Calculated properties

Calculations on Rb3RhClF5 (space group Cm, #8) with HSE06 yield an energy of formation of -2.4 eV per atom. With RPA@r2SCAN, we obtain for Au2In2Sn (space group P-3m1) an energy of formation of -0.1 eV per atom.